Calculated properties

When Mg incorporated on the Ga sublattice in wurtzite GaN (charge 0, spin 1/2, about C1 symmetry, nucleus: Ga with 4 N at 1.90 to 1.96 Å, 1.9 Å from the atom with the most spin, mean of 2 alike) is calculated with DD-PBE0 on HSE06 geometries (remark: may not be the lowest state of this charge; the cell is far too small for this state), the quadrupole coupling eQVzz/h of ⁶⁹Ga is -11.4 MHz and the net spin on the atom (in its Voronoi cell) is -0.002 electrons.